Calculated properties

formula & symmetry & system & functional & remark & result \\
\hline
Pt2Au & P-3m1 & - & DFT (PBEsol) & - & basal-plane ρe-ph at 300 K 8.503 uOhm cm; c-axis electron-phonon resistivity at 300 K 9.421 uOhm cm; electron-phonon mass enhancement parameter λ 0.386; electron mean free path at 300 K 8.514 nm \\
H6OsTh & R-3m & biaxially strained by +2% in the (10-10) plane & MS-B86bl & - & V/N 8.8 A^3/atom \\
Mg2SeSiTe3 & Cm & - & HSE06 hybrid DFT & doubtful: it includes the strain energy of another functional's geometry & enthalpy of mixing ΔH_mix from the I-42m end members Mg2SiSe4 and Mg2SiTe4 7.504 meV per atom \\
TaCuSn & P63/mmc & - & r2SCAN-L & - & V/N 17.1 A^3/atom \\
Au2BaO2 & I41/amd & - & mTASK & - & reciprocal of the direction-averaged inverse hole effective mass 0.511 m_e \\
BeCuGaSe3 & Cm & - & PET-OMAD-S (machine-learned potential) & - & V/N 19.8 A^3/atom \\
BeKP & P63/mmc & - & r2SCAN meta-GGA & - & reciprocal of the direction-averaged inverse hole effective mass 0.416 m_e \\
LaAgSb & P-6m2 & - & LDA (VWN) & - & density of electronic states g(E) within roughly 0.2 eV on either side of the Fermi level 0.830 states/eV per atom; mean magnitude of the group velocity on the Fermi surface 3.134 10⁵ m/s \\